DFT results

SCAN gives GaAl3P2As2 [Amm2] a computed widest gap near the Fermi level of 1.530 eV and a computed gap between filled and empty levels of 1.530 eV.
r2SCAN predicts that rhombohedral La2PtPd [R-3m, No. 166] has a volume of 27.2 Å³ per atom.
SevenNet-0 (machine-learned potential) gives tetragonal ZrNbGa [I4/mmm, No. 139] (remark: without LO-TO splitting) a highest zone-center phonon frequency of 205 cm⁻¹.
r2SCAN predicts that trigonal Pt5SSe4Te5 [P3m1, No. 156] has a density of states within about 0.4 eV of the Fermi level of 0.348 states/eV per atom.
r²SCAN+D3(BJ) gives a Zn_Se center in β-InSe (1 in every 16 substituted) a lattice constant a of 4.032 Å, a lattice constant c of 16.80 Å, a mean distance from the doped site to its 3 nearest neighbours of 2.657 Å and a change in volume per atom of -0.827 %.
r2SCAN gives a neutral Ir vacancy (next to 10 Ir and 2 Mo) in MoIr7 [Fm-3m] (32-atom cell) a density of states within about 0.4 eV of the Fermi level of 0.791 states/eV per atom.
LDA predicts that PdSn5 [Fmmm] has a density of states within about 0.4 eV of the Fermi level of 0.463 states/eV per atom.
MACE-MPA-0 (machine-learned potential) gives tetragonal NpCu2Ge2 [I4/mmm, No. 139] a volume of 17.3 Å³ per atom.
MS-PBEl gives the (100) surface of NiBi [Cmcm] (9.2 Å film) (remark: doubtful) a density of states within about 0.2 eV of the Fermi level of 0.595 states/eV per atom.
r2SCAN predicts that the (100) surface of Rb2TiCl4Br2 [I4/mmm] (10.7 Å film) has a surface energy of 0.11 J/m².
r2SCAN predicts that a (100)-oriented tetragonal FeIrPt6 surface [I4/mmm, No. 139] (film thickness 3.9 Å) has a surface energy of 2.31 J/m².
HISS gives a (100)-oriented tetragonal Nb5W2 surface [I4/mmm, No. 139] (film thickness 4.8 Å) a work function of 3.56 eV.
OFR2 gives a Sb_Te center in monoclinic CdHg2Se2Te [Cm, No. 8] (1 in every 6 substituted) (remark: doubtful: it includes the strain energy of another functional's geometry) a substitution energy of 1.33 eV.
HSE06 predicts that Ni substituting for Ag in BaSrPdAg [F-43m] (1 in 8) has a density of states within about 0.4 eV of the Fermi level of 0.430 states/eV per atom.
PBEsol gives a (110)-oriented monoclinic CaLaAgTe3 surface [P2_1/m, No. 11] (film thickness 7.7 Å) a mean distance to the nearest neighbour of 2.897 Å, a distance between the film's outermost nuclei of 6.900 Å and a shortest distance between two atoms of 2.705 Å.
r2SCAN predicts that a (10-10)-oriented hexagonal MgScNi surface [P-62m, No. 189] (film thickness 6.1 Å) has a mean distance to the nearest neighbour of 2.568 Å, a distance between the film's outermost nuclei of 4.593 Å and a shortest distance between two atoms of 2.510 Å.
PBEsol predicts that the (110) surface of CrN [I4/m] (15.9 Å film) has a mean distance to the nearest neighbour of 1.805 Å, a distance between the film's outermost nuclei of 14.18 Å and a shortest distance between two atoms of 1.776 Å.
r²SCAN+SOC predicts that a V_Zn× center (site 2 of 3) in tetragonal Pt4AgZn5 [P4/mmm, No. 123] (40 atoms per supercell, pure elements as reference) (remark: doubtful: it includes the strain energy of another functional's geometry) has a formation energy of 0.98 eV.
PBEsol predicts that a (100)-oriented tetragonal Cu3In surface [I4/mmm, No. 139] (film thickness 5.7 Å) has a surface energy of 1.38 J/m².
vdW-DF3-opt1 gives trigonal Ta2Mo [P-3m1, No. 164] (remark: doubtful: it includes the strain energy of another functional's geometry) a formation energy of -0.11 eV per atom.
r2SCAN predicts that SrCaMg4O6 [C2] has a formation energy of -2.89 eV per atom.
HSEsol gives a (110)-oriented tetragonal GaSn2Sb surface [I-42d, No. 122] (film thickness 6.7 Å) a density of states within about 0.2 eV of the Fermi level of 0.166 states/eV per atom.
PBEsol gives a Sc_La× center in cubic LaScAl2 [Fm-3m, No. 225] (64 atoms per supercell, pure elements as reference) a formation energy of -0.03 eV.
SevenNet-0 (machine-learned potential) gives monoclinic Ag3LaGa2O6 [C2/m, No. 12] a bulk modulus of 112 GPa.
mBEEF gives monoclinic Hf2Zr2CoRuSi4 [Cm, No. 8] (remark: doubtful: it includes the strain energy of another functional's geometry) a formation energy of -0.86 eV per atom.
HSE12s predicts that a (10-11)-oriented rhombohedral Au3SnBi3 surface [R-3, No. 148] (film thickness 13.6 Å) has a density of states within about 0.2 eV of the Fermi level of 0.361 states/eV per atom.
SOGGA predicts that a B_Sn center in kesterite Cu2ZnSnSe4 (1 in every 4 substituted) has a substitution energy of 1.23 eV.
PBEsol gives a Ge_Ga center in monoclinic AgZn2GaSe4 [Pm, No. 6] (1 in every 4 substituted) a net spin moment of the cell of 0.913 μB and a largest spin moment on one atom of 0.131 μB.
MACE-MPA-0 (machine-learned potential) gives an Al_Ga center in tetragonal Ca2InGaN2 [P4mm, No. 99] (1 in every 4 substituted) a substitution energy of -0.40 eV.
r2SCAN predicts that a Ni_Rh center in Rh (1 in every 27 substituted) has a lattice constant a of 3.795 Å, a mean distance from the doped site to its 12 nearest neighbours of 2.673 Å and a change in volume per atom of -0.710 %.
r2SCAN predicts that a (010)-oriented orthorhombic CoPt3Ni2 surface [Cmmm, No. 65] (film thickness 17.0 Å) (remark: doubtful: it includes the strain energy of another functional's geometry) has a surface energy of 2.21 J/m².
r2SCAN predicts that a (110)-oriented tetragonal RuIrO4 surface [I4_1md, No. 109] (film thickness 6.7 Å) has a mean distance to the nearest neighbour of 1.923 Å, a distance between the film's outermost nuclei of 6.335 Å and a shortest distance between two atoms of 1.889 Å.